Calculated properties

Calculations on trigonal Mo$_7$Li$_5$Si$_4$N$_{18}$ in P3m1 with PBEsol yield a density of 5.30 g/cm³, an energy above competing phases of 64 meV/atom and a states at Fermi level of 0.39 per eV per atom. Calculations on trigonal In$_2$Hf$_2$N in P$\bar{3}$m1 with r2SCAN yield a density of 10.76 g/cm³, an energy above competing phases of 32 meV/atom, a cohesive energy of 5.36 eV/atom and a states at Fermi level of 0.33 per eV per atom. Calculations on Mg2Cd2TeS3 in Pmn21 with r2SCAN+rVV10 yield a density of 3.97 g/cm³, an energy above competing phases of 84 meV/atom and a cohesive energy of 3.34 eV/atom. Calculations on cubic ZnRh$_2$Te in Fm$\bar{3}$m with r2SCAN yield a density of 10.63 g/cm³, an energy above competing phases of 285 meV/atom, a cohesive energy of 3.79 eV/atom and a states at Fermi level of 0.90 per eV per atom.